CuGeAsTe (R3m) by r²SCAN+rVV10 → bulk modulus B 66 GPa
Cs3LaF7 (Cm) by r2SCAN → average net Bader charge per Cs atom 0.92 e, average net Bader charge per La atom 2.33 e, average net Bader charge per F atom -0.73 e
K2NaNpBr8 (P2/m) by r²SCAN+rVV10 → hull distance 102 meV/atom, cohesive energy 3.23 eV/atom, calculated density 3.81 g/cm3, spin-orbit-corrected formation energy per atom -1.580 eV/atom
Pb2InTaO6 (C2/m) by r2SCAN → density-of-states mass of conduction electrons 0.35 mₑ, CB effective density of states at 300 K 5.2e+18 cm^-3, energy separation to the next conduction band 1.30 eV, hole effective mass mp* 1.4 mₑ, density-of-states mass md* for holes 2.3 mₑ, hole effective density of states (Nv) at 300 K 8.7e+19 cm^-3
Sr2AuSi (Amm2) by r2SCAN → Vzz at the Si nucleus 2.30 ×10²¹ V/m², silicon electric field gradient (EFG) asymmetry parameter 0.99
CaSc2Ag3 (P4/mmm) by r2SCAN → ⟨V_Bader⟩(Ca) 15.0 Å^3, ⟨V_Bader⟩(Sc) 12.2 Å^3, ⟨V_Bader⟩(Ag) 29.7 Å^3
Sm(NH2SO3)3·2H2O (P-1) by r²SCAN+rVV10 → elastic shear modulus 17.8 GPa, Young modulus 44.8 GPa, Poisson ratio 0.26, calculated density 2.86 g/cm3, K 28.1 GPa, A^U 1.1
C12H10MnN2O6 (C2/c) by HSE06 → calculated Eg^dir 2.87 eV